First-principles data

## WMoPb2O8 (I-4, no. 82)
r2SCAN results
shear modulus (VRH average): 26.48 GPa
Young's modulus (Voigt–Reuss–Hill average): 71.17 GPa
largest normal-mode wavenumber at the simulation cell's Brillouin-zone center: 919.7 cm⁻¹
mixing enthalpy with respect to I41/a PbWO4 and I41/a PbMoO4: 0.113 meV per atom
Poisson's ratio (Hill): 0.344
longitudinal wave velocity of the polycrystalline aggregate: 3.830 km s⁻¹

## AgNi2MgGe2 (Pmn21, no. 31)
PET-OMat-S (machine-learned potential) results
shear modulus (VRH average): 20.38 GPa
Young's modulus (Voigt–Reuss–Hill average): 57.33 GPa